* a-InZnO (In:Zn = 1:3), O atom (bonded to 1 In and 3 Zn; 3.42 Å from the defect) at an O vacancy (charge 0; the missing O was bonded to 1 In and 3 Zn; nearest metals Zn at 1.8 Å, Zn at 1.8 Å, Zn at 1.8 Å, In at 2.2 Å and Zn at 3.1 Å): r2SCAN meta-GGA (remark: not checked against measurements; a learned potential made the glass; includes a lasting rearrangement of the glass; with the core hole its sign may differ) ΔEB(O 1s, initial state) with respect to the pristine-film O average -0.14 eV, change in the atom's initial-state O 1s binding energy on introducing the defect -0.16 eV
* Si4O5N2 (amorphous), reaction Si-O + H2O → Si-OH + H-O of one molecule with one Si-O bond, in the pre-reaction complex at one 1.65 Å bond selected for its low-energy transition state, attacked Si coordinated to 2 O and 2 N, leaving O to 2 Si at 91° to that bond: r2SCAN+rVV10 (remark: a learned potential made the glass) Bader charge on Si at the site of attack 3.19 e, net Bader charge on the departing O -1.62 e, Bader charge of the molecule-derived O -1.39 e, atoms-in-molecules (AIM) net charge of the transferred hydrogen 0.65 e
* bare β-Si3N4(10-10), etch step *NH + HBr(g) → Br (on 1 Si) + *NH-H (HBr splitting its H-Br bond; once the site has reacted with 1 HBr), 1.32 nm² cell: r2SCAN+rVV10 (remark: not checked against measurements) energy of adsorption before reaction (negative = favourable) -0.47 eV
* molecular O2 interstitial defect in low-density a-InGaZnO4 (5.53 g/cc), next to a void, where at charge 0 it settles as molecular O2 in the triplet state, both O atoms lacking bonds to metal cations: HISS (remark: a learned potential made the glass; not checked against measurements, and a related check on crystals missed; one site in one model; includes a lasting rearrangement of the glass) effective correlation energy U_eff 0.05 eV
* V2B3 (Cmcm): HSE06 hybrid DFT (remark: not checked against measurements) resistivity–mean free path product for transport along a, constant-λ approximation 10.3 ×10⁻¹⁶ Ω m², ρ₀λ product along b (constant mean free path approximation) 13.1 ×10⁻¹⁶ Ω m², c-axis ρ₀λ figure of merit in the constant-mean-free-path approximation 8.49 ×10⁻¹⁶ Ω m², product of bulk resistivity and electron mean free path, averaged over current directions, with constant mean free path 10.3 ×10⁻¹⁶ Ω m²
* an SnS-type monolayer of SnS, at +1% biaxial strain, uniform polarization reversal at fixed lattice: DFT-LDA (remark: not checked against measurements) switching barrier Eb 2.13 meV per 4-atom cell
* the aqueous cleavage of the Si-O bond of SiF3-OSiH3 (a cluster model of SiO2) by H2F3⁻, 3 further explicit waters, etchant at 1 mol/L, associative path: ωB97M-V/SMD//B3LYP-D4 (remark: this method missed its lab check) electronic energy of INT3 (adduct) relative to the separated reactants -116.9 kJ/mol, E_elec rel. to isolated reactants (TS4, Si-O breaking) -87.3 kJ/mol, electronic energy of the exit-channel complex relative to the separated-reactant asymptote -112.6 kJ/mol
* atomic Br adsorbed on H-covered Ru(0001) (1 ML H in fcc sites), coverage of 0.99 nm⁻²: r2SCAN+rVV10 (remark: a bond of the surface opens) net charge of the adsorbed species by Bader partitioning -0.33 e, work function change upon adsorption -0.15 eV, unsigned net spin moment of the adsorbate by Hirshfeld population analysis 0.00 μ_B
* a-InGaZnO (In:Ga:Zn = 1:1:2), In atom (bonded to 5 O; 2.47 Å from the defect) at an O vacancy (charge 0; the missing O was bonded to 2 In and 2 Zn; nearest metals Zn at 1.7 Å, In at 1.8 Å, In at 2.5 Å, Zn at 2.6 Å and Zn at 3.5 Å): HSE06 on r2SCAN geometries (remark: such values missed their lab check, which had only other elements; a learned potential made the glass) ¹¹⁵In quadrupolar coupling constant C_Q 226 MHz
* sapphire (Al2O3), aluminum vacancy, charge -1, spin 1, about C1 symmetry, nucleus: Al with 6 O at 1.83 to 1.99 Å, 1.93 Å from the atom with the most spin: r2SCAN on HSE06 geometries ²⁷Al CQ 3.01 MHz, N↑ − N↓ in the atom's Voronoi cell -0.005 electrons
* polar orthorhombic (space group No. 29) HfO2 co-substituted with Gd (3.12% of cation sites) and Sc (3.12% of cation sites) plus compensating O-site vacancies (1.56% of O sites), cell and ions relaxed to zero stress, single Hf30GdScO63 SQS cell: GGA-PBEsol mean static dielectric constant at fixed strain 22.2, clamped static relative permittivity along a (long axis) 19.8, εb at fixed strain (static) 24.1, low-frequency dielectric constant along [001], the polar axis, at constant strain 22.7
* NiAl (Pm-3m), pair of carbon atoms substituting for nickel in off-center positions, structure type CsCl, 108 sites per supercell, solutes 3.62 Å apart and their lattice sites 4.96 Å apart, 1 host neighbour in common, coordination of each C: 1 Ni, 4 Al: r2SCAN meta-GGA (remark: not checked against measurements; the lone C has another site of nearly the same energy; may include binding to the vacancy beside C) pair binding energy (positive when binding is favorable) -0.008 eV